Calculated properties

| compound | symmetry | system | method | remark | ω_max(Γ) [1/cm] |
|---|---|---|---|---|---|
| L12 TiCo3 | Pm-3m | -0.75% biaxial strain in the (001) plane | r²SCAN | doubtful; without LO-TO splitting | 306 |
| HfMoTiN3 | No. 164 | - | GGA-PBEsol | without LO-TO splitting | 577 |
| Y3GeTe2 | P-3m1 | - | GGA-PBEsol | without LO-TO splitting | 198 |
| SrZrO2S | No. 99 | - | GGA-PBEsol | without LO-TO splitting | 503 |
| CsSrBiBr6 | No. 149 | under biaxial strain of -1.6% in the (11-20) plane | r²SCAN | without LO-TO splitting | 159 |
| SnGe3SeTe3 | No. 160 | - | PET-OMAD-S (machine-learned potential) | without LO-TO splitting | 169 |
| B19 MoPt | - | [010], [001] shear strain component = +3.6% | HISS | without LO-TO splitting | 241 |
| NaIrSe2 | No. 164 | - | PET-OMat-S (machine-learned potential) | without LO-TO splitting | 217 |
| Sc3Mn2Pd | No. 123 | - | GGA-PBEsol | without LO-TO splitting | 258 |
| CsGeSbI6 | No. 149 | at the lattice parameters of TlGeSbI6 | r²SCAN | without LO-TO splitting | 168 |
| KIrS2 | No. 160 | +3% [0001] uniaxial strain, lateral dimensions fixed | r²SCAN | without LO-TO splitting | 340 |
| TiRhNi2 | No. 139 | P = 4.5 GPa | GGA-PBEsol | without LO-TO splitting | 272 |
| omega-Zr | No. 191 | - | HSE | without LO-TO splitting | 166 |
| V3Mo2 | R-3m | at 3 GPa | r²SCAN | without LO-TO splitting | 284 |
| HfSn2S6 | No. 162 | - | rVV10 | without LO-TO splitting | 314 |
| Cs2HOCl | P21/m | on the lattice of Rb2HOCl | GGA-PBEsol | without LO-TO splitting | 3635 |